Simulation summary

HSE06 hybrid DFT gives Al5GaSrBa4 (P-6m2, no. 187) a DOS within ~0.4 eV of E_F of 0.586 states/eV per atom. DFT (PBEsol) predicts that Ga4Co5Fe (P4/mmm, no. 123) has a DOS within ~0.2 eV of E_F of 0.534 states/eV per atom, a spin polarisation near the Fermi level of 12.05 %, a modulus of rigidity (Hill average) of 82.61 GPa, a VRH-averaged elastic modulus E of 218.0 GPa, an elastic stiffness c11 of 263.2 GPa and an elastic stiffness c12 of 172.6 GPa.